PBEsol predicts that a neutral Al antisite on the In site (AlIn) (site 1 of 2) in orthorhombic ordered In0.75Al0.25P (space group Pmm2) (32-atom supercell, elemental reference states) (remark: doubtful: it includes the strain energy of another functional's geometry) has a formation enthalpy of -0.52 eV.
r2SCAN gives the neutral F interstitial (F_i) in trigonal InN3Sc2 (space group P-3m1) (24-atom supercell, elemental reference states) (remark: doubtful: it includes the strain energy of another functional's geometry) a formation enthalpy of 1.53 eV.